Crystal & Space group & Method & Result \\
\hline
CuNbSi & Pnma & DFT-r2SCAN & σ$_{abs}$/V for a small spherical nanoparticle in water at λ = 400–700 nm 12 μm²/μm³; σ$_{abs}$/V for a small spherical nanoparticle in water at λ = 700–1350 nm 5.3 μm²/μm³ \\
PaS3 & P21/m & r2SCAN+rVV10 & formation energy from the elements -1.55 eV atom⁻¹ \\
GeSiON$_{2}$ & Cm & r2SCAN shifted to the HSE06 gap & real part of the refractive index for E ∥ b at 589 nm 1.80; refractive index at 589 nm for light polarized at 14° to a 1.86; n (λ = 589 nm, E at 13° to c) 1.89 \\
Pt5CuSi & P4/mmm & DFT-r2SCAN & Re(ε) at 633 nm -9.9; imaginary part of the dielectric constant at a wavelength of 633 nm 21 \\
Ga$_{5}$IrLa & P4/mmm & DFT-r2SCAN & Re(ε) at 633 nm -3.7; imaginary part of the dielectric constant at a wavelength of 633 nm 19 \\
HfHTeBr & R3m & r2SCAN+rVV10 & theoretical band-gap energy 1.77 eV \\
LaYNi2B2N2 & P4mm & DFT-r2SCAN & intraband plasma frequency 4.43 eV; rms band velocity at the Fermi level 4.68 ×10⁵ m/s; ρλ 12.4 ×10⁻¹⁶ Ω m²; lowest free-carrier plasma energy 4.38 eV; Drude plasma energy (maximum over directions) 4.46 eV; product of resistivity and electron mean free path along the most favourable axis 12.2 ×10⁻¹⁶ Ω m² \\
InMg$_{2}$Y$_{3}$ & P-3m1 & DFT-r2SCAN & bulk modulus B 51 GPa \\
BiAgLi$_{2}$F$_{6}$ & R3 & r2SCAN shifted to the HSE06 gap & direct-transition absorption onset at α = 1 × 10⁴ cm⁻¹ 5.74 eV; theoretical absorption onset relative to the band gap 0.42 eV; direct-transition absorption onset at α = 10 × 10⁴ cm⁻¹ 6.01 eV; α at 589 nm (direct transitions only) 0.00 per μm; ideal solar cell efficiency for a 0.5 μm thick absorber with direct absorption only 0.0 % \\
Sn$_{2}$GaCoTe & P4/mmm & DFT-r2SCAN & Co 3d electron count per atom (filled states) 8.0; occupied Co 3d band centre relative to E$_{F}$ -1.81 eV; Ga 4s electron count per atom (filled states) 1.5; occupied Ga 4s band centre relative to E$_{F}$ -5.31 eV; Ga 4p electron count per atom (filled states) 1.8; Sn 5s electron count per atom (filled states) 1.6 \\
SmLi$_{3}$As$_{2}$ & P-3m1 & DFT-r2SCAN & formation energy from the elements -1.16 eV atom⁻¹ \\
ZnMg$_{4}$Sc$_{5}$ & P4/mmm & DFT-r2SCAN & ρ × λ (worst axis) 21.5 ×10⁻¹⁶ Ω m²; spin polarization P of the electric current -8 % \\